Computed values

Within DFT (r2SCAN), orthorhombic BaPdPtAl5 (Imm2) is found to have a Pd quadrupolar coupling magnitude of 16.4 MHz and a highest-frequency Pd NQR line of 4.70 MHz.

ScCu2Zn4 (I4/mmm) was studied in DFT (r2SCAN), where its Cu quadrupolar coupling magnitude equals 17.7 MHz, its highest-frequency Cu NQR line equals 8.84 MHz, its zz component of the Zn electric-field-gradient tensor in its principal axis system equals 2.65 ×10²¹ V/m², its Zn quadrupolar asymmetry parameter η_Q equals 0.62, its Zn quadrupolar coupling magnitude equals 7.81 MHz and its highest-frequency Zn NQR line equals 2.20 MHz.